Within r²SCAN+rVV10, orthorhombic La4Te2S3 (space group Cmce) is found to have an average net Bader charge per La atom of 1.66 e, an average net Bader charge per Te atom of -1.20 e and an average net Bader charge per S atom of -1.41 e.
tetragonal FeW2 (space group I4/mcm) was studied in r²SCAN, where its average net Bader charge per W atom equals 0.35 e and its average net Bader charge per Fe atom equals -0.70 e.
trigonal MnLiK2Cl6 (space group P-3m1) was studied in r²SCAN+U+rVV10, where its average net Bader charge per K atom equals 0.89 e, its average net Bader charge per Li atom equals 0.90 e, its average net Bader charge per Mn atom equals 1.56 e and its average net Bader charge per Cl atom equals -0.71 e.
rhombohedral ordered Mg0.75Cd0.25Cl2 (space group R-3m) was studied in r²SCAN+rVV10, where its average net Bader charge per Mg atom equals 1.74 e, its average net Bader charge per Cd atom equals 1.21 e and its average net Bader charge per Cl atom equals -0.80 e.
orthorhombic CaAgTl2Br5 (space group Cmc21) was studied in r²SCAN+rVV10, where its average net Bader charge per Tl atom equals 0.70 e, its average net Bader charge per Ag atom equals 0.46 e, its average net Bader charge per Ca atom equals 1.56 e and its average net Bader charge per Br atom equals -0.68 e.
Within r²SCAN+rVV10, monoclinic Nb2Cu3K3Se8 (space group C2/c) is found to have an average net Bader charge per K atom of 0.84 e, an average net Bader charge per Cu atom of 0.33 e, an average net Bader charge per Nb atom of 1.61 e and an average net Bader charge per Se atom of -0.84 e.
trigonal CdMg2As2 (space group P3m1) was studied in r²SCAN, where its average net Bader charge per Mg atom equals 1.63 e, its average net Bader charge per Cd atom equals 0.36 e and its average net Bader charge per As atom equals -1.81 e.
Within r²SCAN+U, monoclinic PuUSr2O6 (space group P21/c) is found to have an average net Bader charge per Sr atom of 1.61 e, an average net Bader charge per U atom of 2.76 e, an average net Bader charge per Pu atom of 2.09 e and an average net Bader charge per O atom of -1.34 e.